fluorinated anatase TiO2(101), with 5.2 terminal F and 5.2 bridging F per nm², etch step *TiF2 + *O + HF(g) + H2O(g) → *TiF2-F + *O-H + H2O(g), where F is shared with Ti (HF splitting its H-F bond over TiF2 and O, with H2O as the proton's relay), A = 1.16 nm² per surface cell / r2SCAN+rVV10 (remark: not checked against measurements) / pre-reaction coadsorption energy of both molecules, negative when bound: -0.97 eV / reaction energy ΔE = E(separated products) − E(separated reactants): 0.43 eV
non-crystalline Si3N4 with surface concentrations [NH2] = 4.3 nm⁻² and [NH] = 4.3 nm⁻², etch step (*N)2(*NH)Si(OH) + H2O(g) + H2O(g) → (*N)2Si(OH)2···*NH2 + H2O(g) (H2O adding across the Si-N back bond (to *NH), with a second H2O as the proton's relay), at the Si initially bonded to O (1.64 Å) and three N (1.71, 1.79 and 1.86 Å), 1.16 nm² cell / HSE06-D3(BJ)//r2SCAN+rVV10 (remark: not checked against measurements; one patch of a glass that a learned potential made; one site of one small amorphous model; the surface is metastable, as it has a lower form) / ΔE_ads of the co-adsorbed reactant pair (negative if favorable): -1.32 eV
α-cristobalite SiO2(101) with 4.9 single silanols per nm², etch step (*O)3SiF + HF(g) + H2O(g) → (*O)2SiF2 + *OH + H2O(g) (HF breaking the Si-O back bond, with H2O as the proton's relay; biaxially strained by +2%), 1.70 nm² cell / HSE06-D3(BJ)//r2SCAN+rVV10 (remark: not checked against measurements) / ΔE_ads of the co-adsorbed reactant pair (negative if favorable): -1.28 eV / reaction energy ΔE_r (free reactants → free products): 0.02 eV / reaction energy E_rxn (separated reactants to separated products, best of the sites sampled): -0.28 eV / reaction energy from separated reactants to adsorbed products: -0.55 eV